amorphous SiO2 with a methylated surface, used as a model of SiOCH, having 2.8 Si-CH3 and 1.4 OH per square nanometer, reaction [C7H17NO2Si]H* + Ru(EtCp)2 → [C7H17NO2Si]Ru(EtCp)* + EtCpH (Ru(EtCp)2 = bis(ethylcyclopentadienyl)ruthenium) at a full inhibitor layer of (3-aminopropyl)triethoxysilane (bound by APTES + H* → SiC7H18NO2* + C2H6O; 0.7 per nm²), 1.45 nm² cell, gas at 10 Pa
functional: transition-state theory on ωB97M-V//r²SCAN+rVV10
remark: not checked against measurements; an unconfirmed saddle; one patch of a glass that a learned potential made; the separated products may be too high; the slab may have a lower form; with estimated vibrations
log10(r_net / s⁻¹) per site at 150 °C, competing reactions neglected: -24.2
log10(r_net / s⁻¹) per site at 250 °C, competing reactions neglected: -18.9
log10(r_net / s⁻¹) per site at 350 °C, competing reactions neglected: -15.8

bare TiN(100), reaction RuCpEt(CO)2 → Ru(C5H5)(CO)2* + Et* (RuCpEt(CO)2 = dicarbonyl(cyclopentadienyl)(ethyl)ruthenium) at a full inhibitor layer of acetic acid (bound by AcOH → C2H3O2* + ½ H2; 5.6 per nm²), 1.78 nm² cell, gas at 10 Pa
functional: transition-state theory on optB88-vdW//r²SCAN+rVV10
remark: not checked against measurements; a product has no bond to the surface, and might desorb; an unconfirmed saddle; other bonds change too; the product can fall back, so it assumes a further step that takes 1 s; with estimated vibrations
log10(r_net / s⁻¹) per site at 150 °C, competing reactions neglected: -30.6
log10(r_net / s⁻¹) per site at 250 °C, competing reactions neglected: -27.6
log10(r_net / s⁻¹) per site at 350 °C, competing reactions neglected: -25.5

amorphous HfO2 surface bearing 6.7 OH groups per nm², reaction C2H6ClOSi* + H* → C2H7ClOSi at a full inhibitor layer of dichlorodimethylsilane (bound by SiMe2Cl2 + H* → SiC2H6Cl* + HCl; 3.3 per nm²), 1.19 nm² cell
functional: transition-state theory on rev-vdW-DF2//r²SCAN+rVV10
remark: r2SCAN+rVV10 missed its lab check on layers' densities and losses; one patch of a glass that a learned potential made; the loss may only thin the layer; the saddle may be that of another motion
log10(r_net / s⁻¹) per site at 150 °C, competing reactions neglected: 5.5
log10(r_net / s⁻¹) per site at 250 °C, competing reactions neglected: 7.8
log10(r_net / s⁻¹) per site at 350 °C, competing reactions neglected: 8.9
log10(r_net / s⁻¹) per site at 450 °C, competing reactions neglected: 9.6

Cu (111), bare, reaction [C3H2N2]H* + HfCl4 → [C3H2N2]HfCl3* + HCl at a full inhibitor layer of imidazole (bound by imidazole → C3H3N2* + ½ H2; 6.1 per nm²), 1.48 nm² cell, gas at 10 Pa
functional: transition-state theory on rev-vdW-DF2//r²SCAN+rVV10
remark: not checked against measurements; with estimated vibrations
log10(r_net / s⁻¹) per site at 150 °C, competing reactions neglected: -22.6
log10(r_net / s⁻¹) per site at 250 °C, competing reactions neglected: -18.3
log10(r_net / s⁻¹) per site at 350 °C, competing reactions neglected: -15.3

W (110), bare, reaction [C2H6N]* + MoO2Br2 → Br* + [C2H6N]MoO2Br* at a full inhibitor layer of bis(dimethylamino)dimethylsilane (bound by SiMe2(NMe2)2 → SiC4H12N* + C2H6N*; 1.3 per nm²), 1.48 nm² cell, gas at 10 Pa
functional: transition-state theory on r²SCAN+rVV10
remark: not checked against measurements; with estimated vibrations
log10(r_net / s⁻¹) per site at 250 °C, competing reactions neglected: 4.1
log10(r_net / s⁻¹) per site at 400 °C, competing reactions neglected: 4.1
log10(r_net / s⁻¹) per site at 550 °C, competing reactions neglected: 4.0